amorphous Na2Si2O5, reaction Na-O + HF → Na-F + H-O of one molecule with one Na-O bond, at one 2.23 Å bond picked as typical, with the attacked Na bonded to 5 O, and the leaving O to 1 Si and 3 Na at angles of 97°, 97° and 134° to the bond, in the product
functional: r2SCAN+rVV10
remark: a learned potential made the glass; other bonds change too; the molecule falls apart with no barrier; the attacked bond doesn't fully break
atoms-in-molecules (AIM) charge on the Na undergoing attack: 0.87 e
net atomic charge of the leaving O from Bader analysis: -1.55 e
partial charge (Bader) on the molecule's F: -0.83 e
partial charge (Bader) on the transferred H: 0.67 e